Formula, System, Functional, Remark, Cl–P bond length [Å], Height above the topmost non-hydrogen atom of the adsorbate-free surface [Å]
hydroxylated monoclinic HfO2 (-111) facet with 2.3 terminal OH and 2.3 μ-OH groups per nm², "Cl atom (bonded to P) of intact adsorbed PCl3, θ = 0.76 nm⁻²", r2SCAN+rVV10, "at best metastable, as a reacted form is lower", 2.07, 3.4